DFT results

BeGeN2 (I-42d, #122), temperature: 300, bands: hse06, carriers: holes, doping: 19 | AMSET (r²SCAN's bands fitted to HSE06's, with spin-orbit coupling) | Fröhlich scattering rate for holes in the pristine material at 300 K 8.5 per ps | AMSET carrier mobility at a p-type doping level of 10¹⁹ cm⁻³ and T = 300 K 42 cm²/Vs | AMSET-predicted p-type electrical conductivity at a carrier density of 10¹⁹ cm⁻³ and T = 300 K 68 S/cm | S (AMSET, p = 10¹⁹ cm⁻³, T = 300 K) 384 μV K⁻¹ | p-type power factor anisotropy at 300 K (AMSET, best-axis peak over worst-axis value at the same doping) 1.1
TiAuGa intermetallic (F-43m, #216), temperature: 300, bands: hse06, carriers: holes, doping: 19 | AMSET without the carriers' screening of phonons (r²SCAN's bands fitted to HSE06's, with spin-orbit coupling) | Fröhlich scattering rate for holes in the pristine material at 300 K 11.2 per ps | S (AMSET, p = 10¹⁹ cm⁻³, T = 300 K) 487 μV K⁻¹
As2Te3 (Pnn2, #34), temperature: 300, bands: hse06, carriers: holes, doping: 19 | AMSET without the carriers' screening of phonons (r²SCAN's bands fitted to HSE06's, without spin-orbit coupling) | Fröhlich scattering rate for holes in the pristine material at 300 K 26.6 per ps | S (AMSET, p = 10¹⁹ cm⁻³, T = 300 K) 362 μV K⁻¹
chalcopyrite CuInTe2, temperature: 300, bands: hse06, carriers: holes, doping: 19 | AMSET without the carriers' screening of phonons (r²SCAN's bands fitted to HSE06's, with spin-orbit coupling) | Fröhlich scattering rate for holes in the pristine material at 300 K 19.5 per ps | S (AMSET, p = 10¹⁹ cm⁻³, T = 300 K) 253 μV K⁻¹
Be2GeSiN4 (I-4, #82), temperature: 300, bands: hse06, carriers: holes, doping: 19 | AMSET (r²SCAN's bands fitted to HSE06's, with spin-orbit coupling) | Fröhlich scattering rate for holes in the pristine material at 300 K 8.0 per ps | AMSET carrier mobility at a p-type doping level of 10¹⁹ cm⁻³ and T = 300 K 40 cm²/Vs | AMSET-predicted p-type electrical conductivity at a carrier density of 10¹⁹ cm⁻³ and T = 300 K 65 S/cm | S (AMSET, p = 10¹⁹ cm⁻³, T = 300 K) 399 μV K⁻¹ | p-type power factor anisotropy at 300 K (AMSET, best-axis peak over worst-axis value at the same doping) 1.2